[N12] TiNbPd14 in Cmmm (remark: doubtful): average DOS within approximately ±0.4 eV of the Fermi level = 0.744 states/eV per atom
[OFR2] hexagonal MoN in P6₃/mmc, Lu_Mo center (site 1 of 2), 1-in-16 replacement (remark: doubtful: it includes the strain energy of another functional's geometry): substitution energy = -2.0 eV
[r2SCAN] monoclinic Y₃BiTe₂ in C2/m: average DOS within approximately ±0.4 eV of the Fermi level = 0.452 states/eV per atom
[HSE06] MnPt4Pd3 in I4/mmm, neutral Pt-on-Mn antisite, 32-atom cell, from the pure elements (remark: doubtful: it includes the strain energy of another functional's geometry): formation enthalpy = 2.2 eV
[N12] Ca5Zn4Ga in P4/mmm, (110) surface, 10.2 Å film (remark: doubtful: it includes the strain energy of another functional's geometry): surface energy γ = 0.8 J/m2
[PET-OMAD-S (machine-learned potential)] monoclinic GeSi₂ in P2/m, Al_Si center (next to 2 Ge and 2 Si), 1-in-16 replacement: substitution energy = 0.6 eV
[PBEsol] tetragonal KNaSmNbO₅(100) slab in P4/nmm, 11.3-Å-thick slab: mean NN distance = 2.080 angstrom, z_max − z_min of the slab's atomic positions = 12.02 angstrom, minimum interatomic distance = 1.820 angstrom
[mTASK] tetragonal Ta₃Nb₂Au in P4/mmm, neutral Nb_Ta center (next to 4 Au, 4 Nb and 6 Ta), 24 atoms per supercell: average DOS within approximately ±0.4 eV of the Fermi level = 0.854 states/eV per atom
[PBEsol] tetragonal La₂Rh₄InSn₃ in P-4m2, neutral In_Sn center (5-fold site), 30 atoms per supercell: average DOS within approximately ±0.4 eV of the Fermi level = 0.687 states/eV per atom
[HSE06] tetragonal ZnIn₂Se₄ in I4₁/amd: calculated max. energy gap near EF = 1.123 eV, calculated highest occupied to lowest unoccupied eigenvalue gap = 1.123 eV [experimental value: ZnIn2Se4 (phase not stated): band gap 1.82 eV (one of three discrepant reported values)]
[HSE06] orthorhombic MgZn₂O₃(100) slab in Pmn2₁, 9.7-Å-thick slab: surface energy γ = 1.1 J/m2
[r²SCAN+rVV10] LaRhSn2 in R-3m, Ag substituting for Rh, 1 in 8: average DOS within approximately ±0.4 eV of the Fermi level = 0.458 states/eV per atom
[HSE06] monoclinic Hf₂TiGeO₈ in P2/m, neutral v_O center (next to 2 Hf and 1 Ti), pure-element reservoirs, 24-atom supercell (remark: doubtful): formation enthalpy = 6.6 eV
[PBEsol] SrHfP2 in R3m, (11-20) surface, 11.5 Å film: average DOS within approximately ±0.2 eV of the Fermi level = 0.137 states/eV per atom
[PET-MAD-S 1.6 (machine-learned potential)] rhombohedral In₃Se₃S in R-3m: polycrystalline transverse sound velocity = 1.665 km s⁻¹, ΘD (elastic) = 187.0 K
[r2SCAN] orthorhombic PbBrI in Pnma: lattice parameter a = 8.890 angstrom, length of lattice vector b = 4.477 angstrom, unit cell dimension c = 10.84 angstrom, theoretical density = 6.372 g cm⁻³, mean NN distance = 3.011 angstrom, minimum interatomic distance = 2.922 angstrom
[PBEsol] Fr2Na3Br5 in C2/m, neutral Na vacancy (6-fold site), 30-atom cell: total spin moment per cell = 0.933 μ_B, largest atomic spin magnetic moment = 0.149 μ_B
[HSE06] MgCd2Se3 in Cm, neutral Mg interstitial, 24-atom cell: calculated max. energy gap near EF = 1.004 eV, calculated highest occupied to lowest unoccupied eigenvalue gap = 0.650 eV
[r2SCAN] monoclinic RbKSb₂S₄ in C2, neutral Sᵢ center, pure-element reservoirs, 32-atom supercell: formation enthalpy = 0.5 eV
[SevenNet-l3i5 (machine-learned potential)] orthorhombic Fe₄Co₃NiB₄ in Amm2, neutral v_Co center (next to 4 B, 4 Co, 4 Fe and 3 Ni), pure-element reservoirs, 36-atom supercell: formation enthalpy = 1.7 eV
[TM] monoclinic K₂NbCl₂Br₄ in C2/m (remark: doubtful: it includes the strain energy of another functional's geometry): heat of formation = -1.6 eV per atom
[r2SCAN] SrRh2Zn2 in Fmmm: lattice parameter a = 6.012 angstrom, length of lattice vector b = 6.022 angstrom, unit cell dimension c = 20.86 angstrom
[r²SCAN+D3(BJ)] monoclinic Tl₃Al₂GaSe₄Te₂ in Cm: theoretical density = 6.051 g cm⁻³, mean NN distance = 2.545 angstrom, lattice parameter a = 17.07 angstrom, length of lattice vector b = 4.036 angstrom, unit cell dimension c = 12.55 angstrom, cell angle beta (conventional cell) = 123.9 deg
[PBEsol] hexagonal NbNi₃(0001) slab in P6₃/mmc, 8.5-Å-thick slab: work function Φ = 4.9 eV